MoCr4 in I4/m, No. 87, (101) surface plane, slab thickness = 10.6 Å; r2SCAN meta-GGA; mean distance to the nearest neighbour 2.374 Å; distance between the film's outermost nuclei 9.572 Å
CaCrP2O7 in P-1, No. 2, neutral vacancy on the calcium sublattice (V_Ca), supercell size: 44 atoms; MVS (remark: not the ground state); net spin moment of the cell 14 μB; largest spin moment on one atom 3.719 μB
HfVTa2Ge2 in I4mm, No. 107; r2SCAN meta-GGA; bulk modulus 167 GPa
NiAu4Cu3Sn4 in Pmmm, No. 47, neutral interstitial tin (Sn_i), supercell size: 24 atoms; HSE06 hybrid DFT; density of states within about 0.4 eV of the Fermi level 0.295 states/eV per atom
In2STe2 in Imm2, No. 44, (100) surface plane, slab thickness = 8.7 Å; HSE06 hybrid DFT; mean distance to the nearest neighbour 2.540 Å; distance between the film's outermost nuclei 7.888 Å; shortest distance between two atoms 2.392 Å
HfZrTiPd4As4 in Pm, No. 6, yttrium atom occupying a zirconium lattice site (Y_Zr), substitution level 1/4; DFT (PBEsol); substitution energy -0.17 eV
Ca4LaSe5 in I4/mmm, No. 139, neutral vacancy on the selenium sublattice (V_Se) (next to 6 Ca), 30-atom simulation cell, with respect to the elemental phases; PET-OMat-S (machine-learned potential); formation energy 4.70 eV
BaMn2Sn2 in I4/mmm, No. 139, neutral helium at an interstitial site (He_i), supercell size: 25 atoms; DFT (PBEsol); largest shift of a host atom 0.416 Å